formula, space group, method, mean distance from the Po site to its 4 nearest neighbours [Å]
Al4Se3Po2, C2/m, r2SCAN meta-GGA, 2.867